an extra Ge atom in organosilicate glass (SiCOH) with CH2 as a quarter of its bridges, charge +1, Fermi level at mid-gap, mean over cells' lowest sites | HSE06 on r²SCAN geometries (remark: not checked against measurements; the glass is a bond-switching model) | solution energy (atomic Ge reference): -0.49 eV
surface reaction CH3OH* → CH3* + OH* on the (10-15) facet of Ru precovered with 1.8 acac nm⁻², 1.69 nm² cell, acac: acetylacetonate | harmonic transition-state theory on optB88-vdW//rev-vdW-DF2 (remark: the same calculation in rev-vdW-DF2 missed its lab check on clean surfaces' barriers; the barrier may be too high, as the path starts above the reactants' lowest state) | log10 k_fwd (s⁻¹) at 200 °C: -6.0 | log10 k_fwd (s⁻¹) at 300 °C: -2.7 | log10 k_fwd (s⁻¹) at 400 °C: -0.4 | 300 °C reverse rate constant per site at unit coverages, log10(k/s⁻¹): -12.6 | log10 of the unblocked reaction probability per gas-surface encounter at 300 °C (no blocking by the layer): -7.3
RuSi (Pm-3m), La_Ru defect, Δμi ≤ 0 and vacancy E_f ≥ 0 as the only bounds on the rich limits, no limits from other compounds | r2SCAN (remark: not checked against measurements) | defect formation energy of dissolved La, Ru-rich chemical potentials, bulk La reference: 5.47 eV | defect formation energy of dissolved La, Si-rich chemical potentials, bulk La reference: 5.20 eV
low-cristobalite SiO2(101) (single-silanol coverage: 4.9 nm⁻²), band of the symmetric Hf-Cl stretch of Cl bonded to Hf (one mode per cell) at the reacting site after the step Zn-O-H* + HfCl4 → Zn-O-HfCl3* + HCl (earlier: ZnMe2 binds at O-H and loses Me as CH4, then H2O replaces the grafted group's Me with OH, releasing CH4), 1.6 nm² per periodic cell | PBEsol (remark: such values missed their lab check in r2SCAN+rVV10; the product may have lower forms; less sure, as it couples to atoms that were held) | harm. freq.: 366 cm⁻¹
ZnInGaO4 (R3m), W_In defect, ordered supercell, q = +2, 1 unpaired e⁻, free carriers excluded as phonon scatterers, 1×10²⁰ defects/cm³, averaged over all directions | HSE06 (partly with r²SCAN force constants) + T-matrix and Boltzmann transport (remark: the same calculation in r2SCAN missed its lab check on dopants that give free carriers; the defect's scattering is probably a little low; leaves out scattering by the defect's spin or reorientation; the change in the bonds probably reaches beyond the atoms calculated; the real, disordered material conducts heat much less well) | κL (300 K, defect IFC perturbation only): 19.8 W/(m·K)
InP(110)-supported Ag_4 cluster (bare support), most stable configuration found, no reaction with the surface | rev-vdW-DF2 (remark: the same calculation in r2SCAN+rVV10 missed its lab check; an atom lies within the surface; includes a change of depth between the clusters) | single-atom removal energy, referenced to an isolated adatom on the surface: 0.77 eV | energy to split into supported clusters of 2 and 2 atoms: 0.05 eV
missing O atom near the interface of amorphous SiO2 with amorphous InGaZnO4, atomistic model 2, 1.8 Å into the amorphous SiO2 from interface 1, total charge 0, reaction: among the atoms of Si-Si + H2S, a step that breaks In-O, In-O, In-O, Zn-O, O-H and Si-S and forms In-O, In-O, In-O, In-S, Zn-S, Zn-O and Si-H | r²SCAN+rVV10 (remark: one path at one site in one model; may include a change elsewhere in the stack; only one step of a longer route, starting from an intermediate; not checked against measurements) | energy change from the isolated neutral site and gaseous H2S to the final state: -3.72 eV
amorphous InGaZnO_x (In/Ga/Zn molar ratio 4/1/1), O atom (bonded to 4 In at 2.10 to 2.62 Å), defect-free quenched configuration #6 | LAK on r²SCAN geometries (remark: such values missed their lab check; a learned potential made the glass) | electric quadrupole coupling constant C_Q of the O-17 nucleus: 1.75 MHz
C-type Y2O3, Ge_Y-Ge_Y complex, charge -1, spin 1/2, on the Y site with 6 O at a mean 2.28 Å and the Y site with 6 O at a mean 2.28 Å, about C1 symmetry, nucleus: Ge with 3 O at 1.92 to 2.03 Å, part of the defect, 3.73 Å from the atom with the most spin | DD-PBE0 on HSE06 geometries (remark: this charge is never the stable one; the isotropic part lacks core polarization) | isotropic hyperfine coupling A_iso of the ⁷³Ge nucleus: -0.71 MHz | ⁷³Ge dipolar hyperfine constant T (A∥ = a_iso + 2T): -0.10 MHz
c-In2O3, Te_O defect, spin magnetic moments of 1 and 0 μB in charge states +1 and 0, respectively | r2SCAN (remark: one charge is never the lowest (negative U); the host also self-traps holes; such values missed their lab check) | emission FWHM at 0 K for hole capture in charge state 0: 0.34 eV
cuprite Cu2O, Pd_i defect, ground-state configuration along the migration path | r2SCAN (remark: a rival form or path lies close; not checked against measurements) | relaxation volume ΔV_rel of the 0 charge state: 7.1 Å³
Ni2Al3 (P-3m1), W_Ni defect | optB86b-vdW on r²SCAN geometries (remark: not checked against measurements) | heat of solution of tungsten (references: bulk W and bulk Ni): 3.68 eV